Calculated properties

Within PET-MAD-S 1.6 (machine-learned potential), Pb<sub>3</sub>S<sub>2</sub>Se (C2/c) is found to have a volume per atom of 27.7 Å³/atom.